DFT results

Ni₂AuIn [P6mm] by r²SCAN -> DOS near EF (about ±0.4 eV) 0.756 states/eV per atom